{"compound": "wurtzite ZnO with Be on 8.33% of the cation sites", "system": "(0001) film at +3% biaxial strain, one quasi-random Zn44Be4O48 cell", "method": "r²SCAN+rVV10", "remark": "not checked against measurements", "thickness coupling coefficient kt² [%]": 17.0}
{"compound": "wurtzite ZnO doped with 8.33% Cd on the cation sites", "system": "film orientation (0001), +3% biaxial strain, Zn44Cd4O48 simulation cell, one quasi-random structure", "method": "r²SCAN", "remark": "not checked against measurements", "thickness coupling coefficient kt² [%]": 18.7}
{"compound": "magnesium- and tin-codoped wurtzite GaN, with 12.5% and 12.5% of cation sites occupied, respectively", "system": "zero pressure, one Ga36Mg6Sn6N48 SQS", "method": "GGA-PBEsol", "remark": "not checked against measurements", "thickness coupling coefficient kt² [%]": 2.9}
{"compound": "wurtzite GaN doped with 33.3% Lu on the cation sites", "system": "film orientation (0001), +2% biaxial strain, Ga32Lu16N48 simulation cell, one quasi-random structure", "method": "LDA", "remark": "not checked against measurements", "thickness coupling coefficient kt² [%]": 18.4}
{"compound": "wurtzite GaN doped with 16.7% Fe on the cation sites", "system": "zero pressure, one Ga40Fe8N48 SQS", "method": "r²SCAN+rVV10", "remark": "not checked against measurements; an electronic state is unsure", "thickness coupling coefficient kt² [%]": 1.5}
{"compound": "lithium- and tantalum-codoped wurtzite GaN, with 4.17% and 4.17% of cation sites occupied, respectively", "system": "zero pressure, one Ga44Li2Ta2N48 SQS", "method": "r²SCAN", "remark": "not checked against measurements", "thickness coupling coefficient kt² [%]": 1.7}
{"compound": "indium- and lanthanum-codoped wurtzite AlN, with 16.7% and 16.7% of cation sites occupied, respectively", "system": "zero pressure, one Al32In8La8N48 SQS", "method": "r²SCAN", "remark": "the same calculation in r2SCAN+rVV10 missed its lab check", "thickness coupling coefficient kt² [%]": 3.9}
{"compound": "beryllium- and hafnium-codoped wurtzite GaN, with 16.7% and 16.7% of cation sites occupied, respectively", "system": "zero pressure, one Ga32Be8Hf8N48 SQS", "method": "GGA-PBEsol", "remark": "not checked against measurements", "thickness coupling coefficient kt² [%]": 9.4}